Simulation summary

According to r2SCAN+rVV10, Ag3BO3 (P63/mmc) has a B–O nearest-neighbor distance of 1.37 Å and an Ag–O nearest-neighbor distance of 2.19 Å.
At the r²SCAN level, Mn4GeSe8 (R-3m) shows a Mn–Se nearest-neighbor distance of 2.52 Å and a Ge–Se nearest-neighbor distance of 2.68 Å.